DFT results

1. MoCrC2 in R-3m: PBE magnetic moment 0.4 μB/atom
2. LaMn12Fe in Fm-3c: PBE magnetic moment 0.0 μB/atom
3. VZrN2 in P4/mmm, +2.25% [110] uniaxial strain, lateral dimensions fixed: PBE magnetic moment 0.3 μB/atom
4. RuTiBa2O6 in P4/mmm, biaxially strained by +1% in the (100) plane: rSCAN (remark: doubtful) magnetic moment 0.2 μB/atom